First-principles data

Calculations on LaRhTeO6 in P-31c with HSE yield a calculated bandgap of 4.2 eV.
With HSE, we obtain for MgSn(BO3)2 in R-3 a calculated bandgap of 5.8 eV.
With HSE, we obtain for MgGaAlTe4 in I-4 a calculated bandgap of 2.1 eV.
Calculations on GaAl3Sb4 in P-43m with HSEsol yield a calculated bandgap of 1.1 eV.